First-principles data

rev-vdW-DF2 predicts that Si(CH₃)₂(OC(CH₃)(CHC(CH₃)(O)))(ads) on Ru(0001) has a longest Si–C bond in the adsorbed species of 1.92 Å.